First-principles data

HSE06 predicts that trigonal Ti₂SiMoC₄ (space group No. 156) has a density of states within about 0.2 eV of the Fermi level of 0.212 states/eV per atom.
r²SCAN gives rhombohedral calcium hafnium sulfide (CaHfS₃) (space group No. 148) a median energy of the optical transitions of 5.802 eV.
optPBE-vdW predicts that orthorhombic AuC₆F₅ (space group No. 63) has an electron effective mass of 0.96 m_e.
HSE06+D3 gives CS2 (space group P42/mnm) (remark: doubtful) a hole mass (harmonic mean over directions) of 1.109 m_e.
r2SCAN+rVV10 gives Lu3ScGe4 (space group Cm) (+2% biaxial strain in the (010) plane) a volume of 21 Å³/atom.
HSE06 gives orthorhombic Ti₂Ag (space group No. 65) (remark: doubtful: it includes the strain energy of another functional's geometry) an energy relative to the I4/mmm order of 134.0 meV/atom.
SevenNet-l3i5 (machine-learned potential) gives hexagonal CeZnIn (space group No. 194) a volume of 24 Å³/atom.
In the lab, TiO2 (TiO2(B)) shows a band gap of 3.0 eV (n-type). GW (G0W0@r2SCAN) predicts that ramsdellite titanium dioxide (space group No. 62) (ε_biax = +2% in the (100) plane, all other strains zero) has a calculated band gap of 4.0 eV.
HSE06 predicts that monoclinic CuAgAl₂S₃Te (space group No. 8) has a volume of 22 Å³/atom.
r²SCAN gives rhombohedral FeMn₃Ni₃ (space group No. 160) (uniaxial [0001] strain of -1.6%) a mean transverse strain of 0.341 %.
HSE06 gives rhombohedral Tl₄MnSnF₁₂ (space group No. 166) (at 6 GPa) a calculated band gap of 2.5 eV.
PBEsol predicts that orthorhombic Sn₂Cd₂S₃Se (space group No. 25) (using the Pb₂Cd₂S₃Se cell parameters) has a median energy of the optical transitions of 3.788 eV.
PBEsol gives BaSrZn2Cl8 (space group I-4) a volume of 26 Å³/atom.
PBEsol gives orthorhombic Os₂Fe₄GaSn (space group No. 38) (biaxial ε∥ = -2.4%, (010) plane) a lattice constant a of 4.173 Å, a lattice constant b of 5.491 Å, a lattice constant c of 9.108 Å, a density of 12.61 g/cm³, a mean distance to the nearest neighbour of 2.528 Å and a shortest distance from Os to its first shell of neighbours of 2.539 Å.
GW (G0W0@HSE06) gives orthorhombic zinc metagermanate (ZnGeO₃) (space group No. 38) a calculated smallest direct gap of 4.530 eV.
HSE06 gives trigonal LaNiO₆Br (space group No. 149) (remark: not the ground state; doubtful: two programs disagree under PBEsol) a volume of 13 Å³/atom.
PET-MAD-S 1.6 (machine-learned potential) gives rhombohedral Be₂Zn₅S₇ (space group No. 160) (biaxial ε∥ = +1%, (0001) plane) an energy relative to the unstrained cell of 1.849 meV/atom and a mean in-plane stress, positive in tension of 1.611 GPa.
LDA predicts that Cd2PbS3 (space group P-3m1) (remark: doubtful: it includes the strain energy of another functional's geometry) has a formation energy of -0.6 eV/atom.
r²SCAN predicts that tetragonal HfAl₈ (space group No. 139) has a density of states within about 0.2 eV of the Fermi level of 0.430 states/eV per atom.
HSE06+D3 predicts that trigonal Zr₂TiSn₂Se₁₀ (space group No. 156) (-2.4% axial strain along [11̄00] at fixed cross-section) has a calculated smallest direct gap of 0.845 eV, an energy relative to the unstrained cell of 5.293 meV/atom and a uniaxial stress, positive in tension of -2.995 GPa.
AM05 gives rhombohedral aluminum (Al) (space group No. 166) (at 5 GPa) (remark: doubtful: it includes the strain energy of another functional's geometry) an enthalpy relative to the bcc structure of -86.91 meV/atom.
r²SCAN predicts that Cs4TlSb3 (space group Pmm2) (on the lattice of Cs4TlBi3) has a mean distance to the nearest neighbour of 3.514 Å and a mean distance from the Sb site to its 2 nearest neighbours of 2.974 Å.
Experiment gives Cl (solid, Cmce) a bulk modulus of 13.1 GPa. SevenNet-l3i5+D3(BJ) (machine-learned potential) predicts that Cl (space group P21/c) (remark: doubtful: it relaxed to a cell whose proportions differ from the given one's by over 8%) has a bulk modulus of 6 GPa.
r²SCAN predicts that rhombohedral Hg₄SnS₅ (space group No. 166) has a density of 8.283 g/cm³, a mean distance to the nearest neighbour of 2.728 Å, a lattice constant a of 3.950 Å, a lattice constant c of 48.13 Å and a mean distance from the Hg site to its 6 nearest neighbours of 2.799 Å.